First-principles data

formula	case	functional	remark	result
surface reaction CHCO_ads → CHC_ads + O_ads on Ru(0001) with 11.8 × 10¹⁴ cm⁻² of preadsorbed O	A = 1.02 nm²	optB88-vdW//rev-vdW-DF2	not checked against measurements; an adsorbed state may be short-lived	reaction energy for separately adsorbed reactants and products 0.86 eV
bare Mo(110)	reaction Mo(MeCp)(CO)2(NO) → O* + C8H7MoNO2* (Mo(MeCp)(CO)2(NO) = dicarbonyl(methylcyclopentadienyl)(nitrosyl)molybdenum), 1.12 nm² cell	optB88-vdW//r2SCAN+rVV10	not checked against measurements	ΔE_rxn (separated reactants → adsorbed products, surface annealed) -9.71 eV
decomposition of surface-bound SiHF2 to SiF2* and H* on Ru/Si-terminated CsCl-type RuSi (110)	-	rev-vdW-DF2	not checked against measurements	reaction energy for separately adsorbed reactants and products 0.17 eV
the reaction CH3OH* → CH2OH* + H* on Al/Ni-terminated NiAl(110)	-	rev-vdW-DF2	not checked against measurements	reaction energy for separately adsorbed reactants and products 0.53 eV
COOH* → CO2* + H* on Co/Si-terminated CoSi2(110)	-	optB88-vdW//rev-vdW-DF2	not checked against measurements	reaction energy for separately adsorbed reactants and products -0.03 eV
bare (110) facet of RuAl	etch step Cl2(g) → 2 Cl (each on 1 Al and 2 Ru) (Cl2 breaking its Cl-Cl bond), cell area 1.00 nm²	rev-vdW-DF2//r2SCAN+rVV10	not checked against measurements; its electronic state is in doubt; r2SCAN+rVV10's magnetism here may be an artefact	energy of reaction, separated reactants to product -4.41 eV
bare Cu(111)	reaction HfCp2Me2 → Hf(C5H5)2Me* + Me* (HfCp2Me2 = bis(cyclopentadienyl)dimethylhafnium), 0.88 nm² cell	r2SCAN+rVV10	not checked against measurements	ΔE_rxn (separated reactants → adsorbed products) -0.95 eV
CH3CH2CH2CH(ads) → CH3CH2CH2C(ads) + H(ads) on Si-terminated Mo3Si(110)	-	r2SCAN+rVV10//rev-vdW-DF2	not checked against measurements	reaction energy for separately adsorbed reactants and products 0.24 eV
elementary step *AlCl + *H → *Al + *HCl over Rh(111)	-	RPBE//rev-vdW-DF2	this method puts whole depositions too far uphill	reaction energy for separately adsorbed reactants and products 2.31 eV
the reaction CH2CHC(O)CHCHCHC* + O* → CH2CHC(O)CHCCHC* + OH* on Ni(111)	-	r2SCAN+rVV10//rev-vdW-DF2	not checked against measurements; close to its periodic image, so may depend on the cell's size	reaction energy for separately adsorbed reactants and products 0.24 eV
amorphous SiO2 with 4.1 OH per nm²	reaction WF6 → WF5* + F* (opening one of the surface's Si-O bonds), 1.45 nm² cell	ωB97M-V//r2SCAN+rVV10	not checked against measurements; one patch of a glass that a learned potential made; the slab has a lower form	ΔE_rxn (separated reactants → adsorbed products) -1.01 eV
otherwise H-terminated Ge(001)-(2×1)	reaction SiCl2(g) → SiCl2* (addition to dangling bonds; the Si atom bridges the two sites) at the two atoms of one dimer (bare Ge and bare Ge), surface supercell of 2.56 nm²	HSE06-D3(BJ)//r2SCAN+rVV10 with a ωB97M-V cluster correction	not checked against measurements	product energy referenced to the separated reactants -2.07 eV
amorphous Si3N4 with 4.3 NH2 and 4.3 NH per nm²	reaction [CHO2]* + Mo(CO)6 → [CHO2]Mo(CO)5* + CO at a full inhibitor layer of HCOOH (bound by HCOOH + NH2* → CHO2* + NH3; 4.3 per nm²), 1.16 nm² cell	HSE06-D3(BJ)//r2SCAN+rVV10	not checked against measurements; its edge-sharing tetrahedra may be unusually reactive; one patch of a glass that a learned potential made; the separated products may be too high; the slab has a lower form	reaction energy from the separated reactants to the separated products 0.48 eV
H-terminated Si0.5Ge0.5(100)-(2×1) with one H per dimer atom	etch step H(g) → H (on the site's neighbour Si), with none of the surface's bonds parted (the first reaction of H• near the Si-Si back bond of (*Si)2SiH2; once the site has reacted with 1 H2), at a site with one Si that starts bonded to Si at 2.35, Si at 2.36, Si at 2.39 and Ge at 2.41 Å, 1.22 nm² cell	HSE06-D3(BJ)//r2SCAN+rVV10 with a ωB97M-V cluster correction	not checked against measurements; one random arrangement of the alloy	relative energy of the product (separated reactants = 0) -0.59 eV
the reaction Ir(hfac)(CO)2* + O* → Ir(CO)2* + CF3C(O)2CHC(CF3)O* on Ir(211)	hfac: hexafluoroacetylacetonate	RPBE//rev-vdW-DF2	this method puts whole depositions too far uphill	reaction energy for separately adsorbed reactants and products 0.09 eV
the reaction SiH(CH3)3* → SiH(CH3)2* + CH3* on Co(0001)	-	optB88-vdW//rev-vdW-DF2	not checked against measurements	reaction energy for separately adsorbed reactants and products -0.81 eV
the reaction SiH2F2* → SiH2F* + F* on Si-terminated C49-TiSi2(021) (axes a < c < b)	-	optB88-vdW//rev-vdW-DF2	not checked against measurements	reaction energy for separately adsorbed reactants and products -0.60 eV
amorphous HfO2 with 6.7 F per nm²	reaction F* + aniline → NHPh* + HF, 1.19 nm² cell	HSE06-D3(BJ)//r2SCAN+rVV10	not checked against measurements; one patch of a glass that a learned potential made; the slab has a lower form	ΔE_rxn (separated reactants → adsorbed products) -0.21 eV; reaction energy from the separated reactants to the separated products 0.81 eV; product desorption energy 1.02 eV
reaction Si2H6* + Cl* → SiH3SiH2* + HCl* on Si-terminated ZrSi2(021) (axes c < a < b)	-	optB88-vdW//rev-vdW-DF2	not checked against measurements; a pose with a barely broken bond is lower	reaction energy for separately adsorbed reactants and products 0.68 eV
Ta(NH3)Cl2* → Ta(HCl)(NH2)Cl* on the N-terminated ε-TaN(10-11) surface	-	r2SCAN+rVV10//rev-vdW-DF2	this method puts whole depositions too far uphill	reaction energy for separately adsorbed reactants and products 1.34 eV
SiH3I* → SiH3* + I* on Ni/Si-terminated NiSi(111)	-	r2SCAN+rVV10//rev-vdW-DF2	not checked against measurements	reaction energy for separately adsorbed reactants and products -1.51 eV
BN(a) → B(a) + N(a) dissociation step on the Si-terminated (112) facet of tetragonal WSi2	-	r2SCAN+rVV10//rev-vdW-DF2	not checked against measurements; the surface itself rearranges; an adsorbed atom has sunk below the surface	reaction energy for separately adsorbed reactants and products 0.12 eV
the reaction HI* + O* → OH* + I* on Co/Si-terminated CoSi(100)	-	RPBE//rev-vdW-DF2	not checked against measurements	reaction energy for separately adsorbed reactants and products -1.39 eV
otherwise clean Si(001)-2x1 strained in plane by −3.0%	reaction GeH3* → GeH2* + H* (decomposition of an adsorbed fragment; the group's H moves to a surface Si atom that is two bonds from its site, and its Ge atom bonds to a surface Si atom that is bonded to its site) at the two atoms of one dimer (Si-GeH3 and Si-H), surface supercell of 2.22 nm²	HSE06-D3(BJ)//r2SCAN+rVV10	not checked against measurements; a bare dimer is flat rather than buckled in some state; a state with two lone dangling bonds may have a lower, spin-polarized form	E_rxn -0.01 eV